DFT results

At the PBE+D3(BJ) level, Hg4Sb in R-3m (external pressure of 3 GPa) shows a density of states within about 0.2 eV of the Fermi level of 0.362 states/eV per atom.
According to GGA-PBE, a free-standing 2D crystal of LaYTe6 has a density of states within about 0.2 eV of the Fermi level of 0.228 states/eV per atom.
According to GGA-PBEsol, rock-salt NbC in Fm-3m has a density of states within about 0.2 eV of the Fermi level of 0.360 states/eV per atom and a mean Fermi velocity of 8.181 10⁵ m/s.
According to GGA-PBE, Sn3Si7 in R3m ((0001) plane strained biaxially by -3%) (remark: doubtful) has a density of states within about 0.2 eV of the Fermi level of 0.096 states/eV per atom.
At the LDA level, RuNbN2 in P3m1 shows a density of states within about 0.2 eV of the Fermi level of 0.400 states/eV per atom.
At the LDA level, Ta5NbN3 in Cm shows a density of states within about 0.2 eV of the Fermi level of 0.354 states/eV per atom.
According to GGA-PBE, palladium ditelluride in P-3m1 (+2% biaxial strain parallel to (0001), zero out-of-plane strain) has a density of states within about 0.2 eV of the Fermi level of 0.498 states/eV per atom, an energy relative to the unstrained cell of 8.179 meV/atom and a mean in-plane stress, positive in tension of 2.709 GPa.
At the r²SCAN level, aluminum shows a density of states within about 0.2 eV of the Fermi level of 0.348 states/eV per atom, a mean Fermi velocity of 15.40 10⁵ m/s and a melting point of 1087 K. Experimentally, Al (Fm-3m) has a melting point of 660.37 °C (fcc, 99.996% purity).
According to GGA-PBE, BaSb2 in P21/m (uniaxial [010] strain of -1.5%) (remark: doubtful) has a density of states within about 0.2 eV of the Fermi level of 0.129 states/eV per atom.
At the GGA-PBEsol level, MnIrGa2 in P4/mmm (uniaxial [100] strain of -1%) shows a density of states within about 0.2 eV of the Fermi level of 0.381 states/eV per atom, a mean Fermi velocity of 5.719 10⁵ m/s, a spin polarisation near the Fermi level of -12.91 %, a largest spin moment on one atom of 2.388 μB, an energy relative to the unstrained cell of 0.908 meV/atom and a uniaxial stress, positive in tension of -2.167 GPa.
At the r²SCAN+SOC level, Y3ScMg4 in Im-3m shows a density of states within about 0.2 eV of the Fermi level of 1.168 states/eV per atom.
According to GGA-PBEsol, Ta2VC3 in Immm has a density of states within about 0.2 eV of the Fermi level of 0.422 states/eV per atom.